{"compound": "Ca2MoO4", "space_group": "I4/mmm", "method": "r2SCAN-L", "density of states within about 0.2 eV of the Fermi energy [states/eV per atom]": 0.368}
{"compound": "SiH4", "space_group": "I-43m", "system": "-2.4% biaxial strain in the (111) plane", "method": "r2SCAN+rVV10", "remark": "doubtful", "hole eff. mass (directional harmonic avg.) [m₀]": 1.218}